Computed values

Ti3C2F in P-4m2, As substituting for C, 1 in 8 by PBE => DOS within ~0.4 eV of EF 0.661 states/eV per atom
CeMg2Si2-type Pd2BaAs2, neutral hydrogen in an interstitial position (H_i), 30-atom cell by r2SCAN => DOS within ~0.4 eV of EF 0.302 states/eV per atom
Al7Cu in C2/m, cadmium substituting for aluminum (CdAl) (site 1 of 4), 1 in 21 by PBE+D4 => DOS within ~0.4 eV of EF 0.374 states/eV per atom
Al3N2P in P3m1, scandium substituting for aluminum (ScAl) (site 3 of 6), 1 in 18 by PBE => DOS within ~0.4 eV of EF 0.054 states/eV per atom